First-principles data

Calculations on a Zn atom (bonded to 4 O at 1.93 to 2.01 Å) in amorphous InGaZnO4 of low density (5.24 g/cm³) (defect-free, quenched sample 5) with LAK on r2SCAN geometries (remark: such values missed their lab check; a learned potential made the glass; the sign means little, as η is near 1) yield a ⁶⁷Zn quadrupole coupling constant (C_Q) of 10.6 MHz.
With HSE06 ΔSCF on r2SCAN+rVV10 geometries, we obtain for an O atom (in a molecule with no bond to the surface; bonded to C; one of 2 alike) of intact adsorbed CoCp(CO)2 on a-SiO2 with OH coverage of 4.1 nm⁻² (coverage 0.69 × 10¹⁴ cm⁻²) (remark: its lab check passed, but had no case like this; one small patch, and a learned potential made the glass; the surface is metastable, as it has a lower form) an EB(O 1s) (adsorbate-free surface E_vac = 0, calibrated to one experimental line) of 538.84 eV and a ΔBE(O 1s) vs. the substrate peak of 0.67 eV.